With PBEsol, we obtain for MgCdSn2P4 (space group I-4) a hole mass (harmonic mean over directions) of 0.201 m_e, a shear modulus (Hill average) of 27.72 GPa, a Young's modulus (Hill average) of 72.47 GPa, an elastic constant C11 of 86.83 GPa and an elastic constant C12 of 50.66 GPa. Calculations on SrIn2P2 (space group R-3m) with PBEsol (remark: doubtful: the gap is so narrow that the bands may be inverted) yield a hole mass (harmonic mean over directions) of 0.068 m_e.